Simulation summary

Crystal  Space group  Case  Theory  Remark  Result
HfO$_2$ in the tetragonal P42/nmc structure with Be replacing 9.38% of the cations, charge-balanced by vacancies on 4.69% of the O sites  -  stress-free, one quasi-random Hf29Be3O61 cell  HSE06  not checked against measurements; the tetragonal cell is distorted, and is tetragonal only on average  shortest cell edge in the pseudocubic setting 5.061 angstrom; intermediate pseudocubic lattice parameter 5.073 angstrom; length of the longest pseudocubic cell edge 5.181 angstrom
β-Si3N4  P63/m  Y on Si's site, charge 0, spin 1/2, about Cs symmetry, nucleus: Si with 4 N at 1.71 to 1.75 Å, 1.73 Å from the atom with the most spin  PBEsol on HSE06 geometries  -  local spin population from Voronoi analysis 0.000 electrons
hydroxylated m-ZrO$_2$($\bar{1}$11) surface (4.5 bridging OH/nm²)  -  reaction O-H* + Hf(NMe2)4 → O-Hf(NMe2)3* + HNMe2 (Hf(NMe2)4 = tetrakis(dimethylamido)hafnium) at a full inhibitor layer of bis(dimethylamino)dimethylsilane (bound by SiMe2(NMe2)2 + H* → SiC4H12N* + C2H7N; 2.3 per nm²), less one molecule per cell,, 1.33 nm² cell  r2SCAN+rVV10  -  interatomic distance between the reacting hydrogen and nitrogen atoms at the transition state 1.37 angstrom; interatomic distance between the reacting hafnium and oxygen atoms at the transition state 3.00 angstrom; interatomic distance between the reacting oxygen and hydrogen atoms at the transition state 1.17 angstrom; interatomic distance between the reacting hafnium and nitrogen atoms at the transition state 2.25 angstrom
tetragonal Ba1 P2 Ru2  I4/mmm, #139  r2SCAN structure  r2SCAN + spin-orbit coupling + Boltzmann transport with a constant mean free path  the same calculation in r2SCAN missed its lab check  295 K ordinary Hall coeff. (low field, B along a, − for electrons, + for holes) 4.22 ×10⁻¹⁰ m³/C; low-field ordinary Hall coefficient R$_H$ at 295 K for B ∥ c -1.94 ×10⁻¹⁰ m³/C; ordinary Hall coefficient R$_0$ in the weak-field limit at 295 K, averaged over directions (negative for electron-like carriers) 2.17 ×10⁻¹⁰ m³/C
CuAl2  I4/mcm  free-standing 0.75 nm thick (101) film, 12 atomic layers, both faces Al-terminated and cut 0.34 Å above the next Cu layer  PBEsol on rescaled r2SCAN geometries  -  g(E$_F$), electronic density of states per atom at the Fermi level 0.322 states/(eV atom)
AlMe2Cl adsorbed on fluorinated anatase TiO2(101), with 5.2 terminal F and 5.2 bridging F per nm²  -  coverage 0.86 per nm², intact  r2SCAN+rVV10  not checked against measurements; a bond of the surface opens  adsorption energy referenced to half a gas-phase [AlMe2Cl]2 molecule -0.14 eV
monoclinic Al7 In1 N8  Cm, #8  Co replacing In, an ordered alloy  DD-RSH-CAM  -  closest cobalt–nitrogen distance, charge state +3 1.95 angstrom; Co displacement from the ideal lattice site, charge state +3 0.03 angstrom; closest cobalt–nitrogen distance, charge state +1 1.88 angstrom; Co displacement from the ideal lattice site, charge state +1 0.02 angstrom; closest cobalt–nitrogen distance, charge state 0 1.93 angstrom; Co displacement from the ideal lattice site, charge state 0 0.03 angstrom
interstitial Cl in amorphous In-Ga-Zn-O with an In:Ga:Zn atomic ratio of 1:3:2  -  at a site where it rests at charge -1 as a chloride ion, with Cl bonded to Zn at 2.35 Å, In at 2.54 Å, In at 2.67 Å, Fermi level at the conduction band minimum, against ½Cl2  r2SCAN  a learned potential made the glass; not checked against measurements; one site in one model  defect formation energy E^f[X^q] for q = -1 -0.62 eV